DFT results

r²SCAN run on Cl3 K1 Mn1 (Pm-3m), -3% equibiaxial strain in (111) finished: calculated energy gap = 3.67 eV